Computed values

compound & symmetry & case & theory & remark & result \\
\hline
Fe-doped tetragonal (P42/nmc) ZrO2 with Fe on 12.5% of cation sites and compensating vacancies on 3.12% of O sites & - & unstressed, disorder represented by a single Zr28Fe4O62 quasirandom cell & HSE06 & the same calculation in r2SCAN+rVV10 missed its lab check; the tetragonal cell is distorted, and is tetragonal only on average & mean static permittivity (at fixed strain) 28.6; lowest principal static permittivity (at fixed strain) 24.0; middle principal static permittivity (at fixed strain) 29.6; highest principal static permittivity (at fixed strain) 32.4 \\
lithium tantalate & R3c & LiNbO3 structure, under uniaxial tensile stress along [10-10] & HSE06 on r²SCAN geometries & on a coarse k-mesh that may miss the band edges & band gap (at r2SCAN's highest stress) 4.98 eV \\
a shorted capacitor of wurtzite Al0.75Y0.25N (0001) between Nb-ended NbN(111) electrodes & - & 8 cation planes thick, ordered alloy with zigzag chains of the rarer cation, rock-salt NbN strained to fit the film, abrupt single-domain model, planes counted from the interface that the polarization points away from & r²SCAN+rVV10 & not checked against measurements; the electrode is strained by up to 7.4%; an electrode reconstructed & mean cation Bader charge in cation plane 7 2.28 e; mean cation Bader charge in cation plane 8 1.87 e \\
Ga adatom on a free-standing 1H-MoS2 monolayer with two neighbouring V_S2 column vacancies, top and bottom S missing in each & - & at its adsorption site & r²SCAN+rVV10 & this method missed its lab check & distance from the sheet's mid-plane 2.80 Å \\